First-principles data

[DFT-PBEsol] C₄TaTi₂V (#166): resistivity at 300 K = 25.2 μΩ cm